DFT results

* a-InGaZnO4 at a low density of 5.24 g/cm³, H atom (of a hydroxyl; nearest O at 0.998 and 1.67 Å; its O has Ga at 1.85 Å (which has 4 O), In at 2.15 Å (3 O)) at interstitial H (charge -1; as a hydroxyl; nearest metals Ga at 2.5 Å, Zn at 2.5 Å, In at 2.7 Å, Zn at 3.0 Å and In at 3.1 Å): HSE06 on r2SCAN geometries (remark: such values missed their lab check, which had only other elements; a learned potential made the glass; it may ionize in a larger cell; metals trap two of the electrons, and in HSE06 such forms are almost never as stable as charge +1; includes a lasting rearrangement of the glass) C_Q (e²qQ/h) of ²H 0.197 MHz, ηQ 0.13